With HLE16, we obtain for Cl3LiNa2O3W [R3] (remark: doubtful) a hole mass (harmonic mean over directions) of 1.718 m_e. With DFT (r2SCAN), we obtain for Cu2Ga2GeSe8Si [C2] a hole mass (harmonic mean over directions) of 0.416 m_e.